According to PET-OMat-S (machine-learned potential), Pd3Sn [Fm-3m] (remark: doubtful: the cell is unstable against strain in DFT) has an elastic constant C11 of 130.3 GPa, an elastic constant C12 of 154.1 GPa and an elastic constant C44 of 71.05 GPa. According to HSE06, Mg2TiO4 [P4322] has a computed band gap of 5.18 eV. At the r2SCAN level, K2RuI6 [Fm-3m] shows a formation energy of -0.94 eV per atom. According to MACE-MPA-0 (machine-learned potential), Zn2AlPN4 [I-4] has a lowest optical phonon at the zone centre (negative if imaginary) of 153.0 cm⁻¹.